Crystal, Case, Method, Remark, Result
cluster of 6 Co atoms on the clean rutile TiO₂(110) surface, "lowest form found, unreacted with the surface", rev-vdW-DF2, the same calculation in r2SCAN+rVV10 missed its lab check; includes a change of depth between the clusters; another search's cluster is lower in this method; depends on the slab's thickness, energy to split into supported clusters of 4 and 2 atoms 1.51 eV; energy to split into supported clusters of 3 and 3 atoms 2.47 eV
"Ag_6/(2×1)-O/Mo(110) (θ_O = 0.5 ML, O at 3-fold hollow sites)", "lowest form found, unreacted with the surface", r2SCAN+rVV10, "this method missed its lab check; a larger cell may hold a lower, longer shape; rests on an intact structure that is metastable against reacting with the surface; the flat form isn't level", energy to split into supported clusters of 4 and 2 atoms -0.01 eV